Simulation summary

According to r2SCAN+rVV10, indium trihydroxide (R-3) has a net magnetic moment μ of 0.0 Bohr magnetons per atom. According to r2SCAN+U, the copper iron oxide Cu20Fe2O13 (C2) has a net magnetic moment μ of 0.0 Bohr magnetons per atom. According to r²SCAN, VBe2 intermetallic (Fd-3m) (remark: the magnetic order is undecided) has a net magnetic moment μ of 0.0 Bohr magnetons per atom. At the r²SCAN level, TmSb (Fm-3m) (remark: 4f moments left out) shows a net magnetic moment μ of 0.0 Bohr magnetons per atom. In experiments on NiFe1.50Al0.50O4 (alloy, Fd-3m), the saturation moment per atom is 0.0629 μB (annealed, extrapolated to 0 K). According to r²SCAN, the nickel iron aluminum oxide Ni2Fe3AlO8 (Imma) has a net magnetic moment μ of 0.0 Bohr magnetons per atom. According to HSE, dimolybdenum pentoxide (P-1) has a net magnetic moment μ of 0.0 Bohr magnetons per atom. According to r²SCAN, Hf2TiTaGa2 intermetallic (P-4m2) (remark: the magnetic order is undecided) has a net magnetic moment μ of 0.0 Bohr magnetons per atom. According to r2SCAN+rVV10, the zinc manganese selenide ZnMnSe2 (Pmn2_1) has a net magnetic moment μ of 0.0 Bohr magnetons per atom. At the r²SCAN level, ScGaHfO5 (C2/m) shows a net magnetic moment μ of 0.0 Bohr magnetons per atom. At the r²SCAN level, ScIn3O3 (R-3) shows a net magnetic moment μ of 0.0 Bohr magnetons per atom. At the r2SCAN+rVV10 level, the tin molybdenum nitride SnMoN2 (Ima2) shows a net magnetic moment μ of 0.0 Bohr magnetons per atom. At the r²SCAN level, the calcium ruthenium oxide Ca2RuO5 (Pna2_1) shows a net magnetic moment μ of 0.0 Bohr magnetons per atom. At the r²SCAN level, the magnesium aluminum vanadium oxide MgAlVO4 (Cmcm) shows a net magnetic moment μ of 0.0 Bohr magnetons per atom. At the r²SCAN level, C1 Ge1 Sn1 (Cmmm) shows a net magnetic moment μ of 0.0 Bohr magnetons per atom. According to r2SCAN+rVV10, CoGa3O6 (P-6m2) (remark: the magnetic order is undecided) has a net magnetic moment μ of 0.0 Bohr magnetons per atom. According to r2SCAN+rVV10, Ge2TeS6 (P21) has a net magnetic moment μ of 0.0 Bohr magnetons per atom.